Simulation summary

## Lu5CN4 (P4/nmm, #129)
DFT (r2SCAN) results
rigidity modulus: 129 GPa
Young modulus: 311 GPa

## Ba4In8AsP7 (P3m1, #156)
r2SCAN+rVV10 results
incompressibility: 55 GPa